Simulation summary

formula; space group; case; functional; remark; result
4H-carborundum; -; vanadium atom occupying a Si lattice site adjacent to a Sc atom occupying a Si lattice site, kk configuration on Si sites, total magnetic moment 1 μ_B for q = -1 and 2 μ_B for q = -2; hybrid DFT (HSE06); "the pair isn't bound at some charges; such energies were too low in their lab check"; "vertical excitation energy from the defect level to the CBM, initial charge state -2 0.85 eV; classical (Franck-Condon) emission energy for radiative hole capture at charge -2 2.29 eV; Franck-Condon photoionization energy for hole release from charge -1 3.11 eV"
C-type scandium(III) oxide; -; F atom occupying an O lattice site, μ_tot(q = 0) = 1 μB, μ_tot(q = -1) = 0 μB; DD-r2SCAN; such values missed their lab check; "vertical excitation energy from the defect level to the CBM, initial charge state -1 1.71 eV; classical (Franck-Condon) emission energy for radiative hole capture at charge -1 5.01 eV"
tetragonal strontium titanium oxide; I4/mcm; Au atom occupying a Ti lattice site, μ_tot(q = -1) = 0 μB, μ_tot(q = -2) = 1 μB; DD-r2SCAN; "one charge is never the lowest (negative U); depends on the cell's size; may include a distortion of the host itself; such values missed their lab check"; "vertical excitation energy from the defect level to the CBM, initial charge state -2 2.34 eV; classical (Franck-Condon) emission energy for radiative hole capture at charge -2 1.41 eV"
monoclinic HfO2; P21/c; Ca on Hf's site next to interstitial F, net spin 0 μB at charge -1 and 1 μB at charge -2; DD-r2SCAN; "the same atoms are lower as another defect; a lower electronic state was found; it has rearranged away from the named sites; one charge is never the lowest (negative U); such values missed their lab check"; vertical excitation energy from the defect level to the CBM, initial charge state -2 6.53 eV
bixbyite indium sesquioxide; -; Ca atom occupying an In lattice site, on In bonded to 6 O at 2.18 Å on average, magnetization 1 μB per cell at charge 0 and 0 μB per cell at charge -1; hybrid DFT (HSE06); "the same atoms are lower as another defect; the host also self-traps holes; such energies were too low in their lab check"; Franck-Condon photoionization energy for hole release from charge 0 1.83 eV
anatase TiO2; I41/amd; N on O's site, net spin 0 μB at charge +5 and 1 μB at charge +4; DFT (r2SCAN); "it has rearranged away from the named sites; one charge is never the lowest (negative U); such energies were too low in their lab check"; vertical excitation energy from the defect level to the CBM, initial charge state +4 2.40 eV
beta-Ga2O3; C2/m; Ca on Ga's site next to a vacancy of Ga, on the Ga site with 4 O neighbours at a mean 1.84 Å and the Ga site with 6 O neighbours at a mean 2.00 Å, net spin 2 μB at charge +2 and 1 μB at charge +1, in a metastable form at charge +2 and +1; DD-r2SCAN; "one charge is never the lowest (negative U); the same atoms are lower as another defect; may be a broken-symmetry spin state; the host also self-traps holes; such values missed their lab check"; Franck-Condon photoionization energy for hole release from charge +2 2.25 eV
ordered Hf₀.₅Zr₀.₅O₂; Pc; H interstitial adjacent to a Mg atom occupying a Hf lattice site, M_tot = 1 μ_B at q = 0, M_tot = 0 μ_B at q = -1, metastable state at q = 0; HISS; "one charge is never the lowest (negative U); the host also self-traps holes; such values missed their lab check"; Franck-Condon photoionization energy for hole release from charge 0 3.06 eV
β-trisilicon tetranitride; P6₃/m; Tc atom occupying a Si lattice site, M_tot = 0 μ_B at q = -3, M_tot = 1 μ_B at q = -4, metastable state at q = -4; hybrid DFT (HSE06); "one charge is never the lowest (negative U); an unsure charge correction; such energies were too low in their lab check"; "vertical excitation energy from the defect level to the CBM, initial charge state -4 1.23 eV; classical (Franck-Condon) emission energy for radiative hole capture at charge -4 4.54 eV"
wurtzite gallium mononitride; -; H interstitial adjacent to an O atom occupying a N lattice site, M_tot = 1 μ_B at q = +1, M_tot = 0 μ_B at q = 0, metastable state at q = 0; DFT (r2SCAN); "one charge is never the lowest (negative U); the pair isn't bound at some charges; one charge would lose its carrier to a band; such energies were too low in their lab check"; "vertical excitation energy from the defect level to the CBM, initial charge state 0 0.82 eV; classical (Franck-Condon) emission energy for radiative hole capture at charge 0 1.55 eV"
quartz (silicon(IV) oxide); P3₂21; Si vacancy adjacent to a Zr atom occupying a Si lattice site, M_tot = 0 μ_B at q = -2, M_tot = 1 μ_B at q = -3, metastable state at q = -2; HISS; "it has rearranged away from the named sites; the same atoms are lower as another defect; a lower electronic state was found; one charge is never the lowest (negative U); an unsure charge correction; such values missed their lab check"; "vertical excitation energy from the defect level to the CBM, initial charge state -3 7.18 eV; classical (Franck-Condon) emission energy for radiative hole capture at charge -3 1.79 eV"
cubic aluminium arsenide; -; Ge atom occupying an Al lattice site, μ_tot(q = +1) = 0 μB, μ_tot(q = 0) = 1 μB; HISS; such values missed their lab check; "vertical excitation energy from the defect level to the CBM, initial charge state 0 0.47 eV; classical (Franck-Condon) emission energy for radiative hole capture at charge 0 1.91 eV; Franck-Condon photoionization energy for hole release from charge +1 2.37 eV"
indium gallium zinc oxide (InGaZnO₄); P2/m; native O interstitial adjacent to a Hf atom occupying an In lattice site, ordered cation arrangement, at the In site with 6 O nearest neighbours, mean distance 2.19 Å, net magnetization 1 μB in charge state 0 and 0 μB in charge state -1; hybrid DFT (HSE06); "one charge is never the lowest (negative U); such energies were too low in their lab check"; "vertical excitation energy from the defect level to the CBM, initial charge state -1 2.07 eV; classical (Franck-Condon) emission energy for radiative hole capture at charge -1 0.95 eV"